First-principles data

compound; symmetry; case; method; remark; result
C3H3BrN2; P21/c; -; r²SCAN+rVV10; -; ΔEf -0.01 eV atom⁻¹
NpO4Pr; R-3m; -; r2SCAN meta-GGA; -; "valence-band effective DOS at room temperature 3.8e+19 cm^-3; energy separation to the next valence band of the same spin 0.52 eV; absolute energy difference between the majority- and minority-spin VBMs 1.67 eV"
PuO(CO3); P63/mmc; -; HSE06 hybrid DFT; -; calculated Eg^dir 3.32 eV
C16H16ClNO2S2; Pc; -; r²SCAN+rVV10; -; "formation energy relative to the convex hull 203 meV/atom; cohesion energy 4.85 eV atom⁻¹; crystal density 1.58 g/cm^3"
VNi2Pt; I-4m2; -; r2SCAN meta-GGA; -; "Fermi-level DOS including spin-orbit effects 0.72 per eV per atom; atomisation energy per atom including spin-orbit effects 5.11 eV atom⁻¹"
ErGe2Ru2; I4/mmm; -; r2SCAN meta-GGA; -; "Er 5d partial density of states at the Fermi level per eV per Er atom 0.47; Ru 4d partial density of states at the Fermi level per eV per Ru atom 0.57; Ge 4s partial density of states at the Fermi level per eV per Ge atom 0.030; Ge 4p partial density of states at the Fermi level per eV per Ge atom 0.16"
KLiNpF6; P-31c; -; r²SCAN shifted to the HSE06 gap; -; "threshold energy for direct absorption of 1 per micrometer 4.38 eV; calculated energy difference ΔE (absorption onset minus band gap) 0.17 eV; threshold energy for direct absorption of 10 per micrometer 7.97 eV; α_direct at λ = 589 nm 0.00 per μm; η_max of an ideal 0.5 μm thick solar cell (direct transitions only) 0.0 %"
(H3O)AsF6; P-1; -; r²SCAN+rVV10; -; "electron effective mass me* at 5° to [11−1] 0.75 m_0; electron effective mass me* at 13° to [111] 0.79 m_0; electron effective mass me* at 10° to [1−10] 0.84 m_0"
CoPtV; Cmcm; -; r2SCAN meta-GGA; -; resistivity × MFP, worst axis 37.7 ×10⁻¹⁶ Ω m²
Co7Mn2Sc3; R-3m; -; r²SCAN + SOC; -; spin part of the magnetisation 1.09 T
F6GaNaPb; P312; -; r²SCAN + SOC; -; "spin-orbit-induced spin splitting in the valence band 1 meV; conduction-electron spin splitting 440 meV"
Li4CuZnGa2; P-4m2; -; r2SCAN meta-GGA; -; "Cu-site Vzz 0.05 ×10²¹ V/m²; EFG asymmetry (Cu) 0.00; abs(CQ) for Cu 0.290 MHz; position of the highest-frequency peak in the copper NQR spectrum 0.145 MHz; Zn-site Vzz -0.17 ×10²¹ V/m²; EFG asymmetry (Zn) 0.00"
PdZn3Zr2; Fmmm; -; r2SCAN meta-GGA; -; "plasma frequency ωp 4.25 eV; root-mean-square Fermi velocity 4.76 ×10⁵ m/s; product of electrical resistivity ρ and carrier mean free path λ 13.4 ×10⁻¹⁶ Ω m²; smallest principal plasma frequency 2.48 eV; maximum Drude plasma frequency 6.42 eV; figure of merit ρλ along the optimal transport axis 6.15 ×10⁻¹⁶ Ω m²"
Hf4N2Pd; Cmcm; -; r2SCAN meta-GGA; -; "minimum Hf–N interatomic distance 2.25 Å; minimum Hf–Pd interatomic distance 2.66 Å"
C13H18N4O3; C2/c; -; r²SCAN+rVV10; -; "formation energy relative to the convex hull 150 meV/atom; cohesion energy 4.73 eV atom⁻¹; crystal density 1.40 g/cm^3"
BiO4Y; P21/c; -; r2SCAN meta-GGA; -; calculated minimum direct band gap with spin-orbit coupling 1.46 eV
AgCsTe3Ti; P21/m; -; r²SCAN+rVV10; -; "Cs-site Vzz -5.60 ×10²¹ V/m²; EFG asymmetry (Cs) 0.91; abs(CQ) for Cs 0.465 MHz; position of the highest-frequency peak in the cesium NQR spectrum 0.091 MHz; Ag-site Vzz 0.63 ×10²¹ V/m²; EFG asymmetry (Ag) 0.16"
ScMgIn6; P4/mmm; -; r2SCAN meta-GGA; -; "imaginary part of the interband dielectric function at 0.5 eV 145; imaginary part of the interband dielectric function at 0.75 eV 81; imaginary part of the interband dielectric function at 1 eV 64; imaginary part of the interband dielectric function at 1.25 eV 48; imaginary part of the interband dielectric function at 1.5 eV 38; imaginary part of the interband dielectric function at 2 eV 23"
Pt5Al2Si; Pbam; -; r2SCAN meta-GGA; -; "plasma frequency ωp 4.26 eV; root-mean-square Fermi velocity 5.16 ×10⁵ m/s; product of electrical resistivity ρ and carrier mean free path λ 15.1 ×10⁻¹⁶ Ω m²; smallest principal plasma frequency 3.72 eV; maximum Drude plasma frequency 4.73 eV; figure of merit ρλ along the optimal transport axis 13.8 ×10⁻¹⁶ Ω m²"
Rb3Na2AuSb2; R-3m; -; r²SCAN+rVV10 shifted to the HSE06 gap; -; "calculated energy difference ΔE (absorption onset minus band gap) 0.60 eV; threshold energy for direct absorption of 10 per micrometer 2.25 eV; α_direct at λ = 589 nm 2.6 per μm; η_max of an ideal 0.5 μm thick solar cell (direct transitions only) 14.8 %"
3R-Ni19Pr5; -; -; r2SCAN meta-GGA; metallic, and in good metals electrons carry most of the heat; "Pugh ratio (K/G) 2.46; longitudinal speed of sound 4.97 km/s; sound velocity vT (shear mode) 2.55 km/s; vm 2.86 km/s; Debye temp. 350 K; minimum lattice contribution to the thermal conductivity 0.95 W/m·K"
Ac2LiPuS5; Cmc21; -; r2SCAN meta-GGA; -; "mean Bader atomic volume of lithium 3.5 Å^3; mean Bader atomic volume of actinium 24.2 Å^3; mean Bader atomic volume of plutonium 20.5 Å^3; mean Bader atomic volume of sulfur 29.5 Å^3"
AlMn2; I4/mmm; -; r2SCAN meta-GGA; -; maximum spin moment within an atomic sphere 3.12 μB
Hf2ZrPd2; P4/mbm; -; r2SCAN meta-GGA; -; Fermi-level DOS including spin-orbit effects 0.78 per eV per atom
GeOsZr; P-62m; 189Os Mössbauer effect; r2SCAN meta-GGA; -; Os isomer shift relative to a ¹⁸⁹Ir source 0.34 mm/s
HLi3O4Te; P21/m; -; r²SCAN+rVV10; -; "minimum H–O interatomic distance 0.96 Å; minimum Te–O interatomic distance 1.87 Å; minimum Li–O interatomic distance 1.89 Å"
Ba2Ge5Zn3; Ibam; -; r2SCAN meta-GGA; -; mean imaginary dielectric constant ε₂ due to interband transitions at wavelengths of 800 to 2500 nm 32
HoK3Nd2O6; C2/m; -; r2SCAN meta-GGA; -; average volume per atom 17.1 Å³ per atom
Ca2Ni2Sn3; C2/m; -; r2SCAN meta-GGA; -; ΔEf -0.42 eV atom⁻¹
O7P2SnZn; P-1; -; r2SCAN meta-GGA; -; "hole effective mass mh* at 12° from the b* axis 3.4 m_0; hole effective mass at 22° from the normal to the bc plane 8.2 m_0; hole eff. mass (18° from c) 23 m_0"
Hf6NbSn2; P-62m; -; r2SCAN meta-GGA; -; "Hf 5d partial density of states at the Fermi level per eV per Hf atom 0.59; Nb 4d partial density of states at the Fermi level per eV per Nb atom 0.36; Sn 5s partial density of states at the Fermi level per eV per Sn atom 0.008; Sn 5p partial density of states at the Fermi level per eV per Sn atom 0.14"
Ba2BiGa11O20; Cm; -; r2SCAN meta-GGA; -; "minimum Ga–O interatomic distance 1.81 Å; minimum Bi–O interatomic distance 2.12 Å; minimum Ba–O interatomic distance 2.56 Å"